Simulation summary

c-Si, Y_{i} center, charge +2, spin 1/2, about C3v symmetry, nucleus: Si with 4 Si at 2.35 Å, 5.99 Å from the atom with the most spin, mean of 3 alike by PBEsol on HSE06 geometries → Voronoi spin population of the atom 0.008 electrons
4H-SiC [P63mc, no. 186], C_{i}-C_{i} associate, 4H polytype, charge +1, spin 1/2, about Cs symmetry, nucleus: Si with 5 C at 1.78 to 2.06 Å and 2 Si at 2.64 Å, 1.78 Å from the atom with the most spin by HSE06 → Voronoi spin population of the atom 0.063 electrons, spin-up minus spin-down s occupation in the atom's PAW sphere 0.007 electrons, atomic p spin population ρp (PAW sphere) 0.035 electrons, d-projected spin magnetization within the atom's PAW sphere 0.027 electrons
m-HfO2, P_{O} center, charge +2, spin 1/2, on the O site with 3 Hf at a mean 2.08 Å, about C1 symmetry, nucleus: Hf with 6 O at 2.04 to 2.20 Å and 1 P at 2.50 Å, 2.5 Å from the atom with the most spin by r²SCAN on HSE06 geometries (remark: this charge is never the stable one) → Voronoi spin population of the atom 0.046 electrons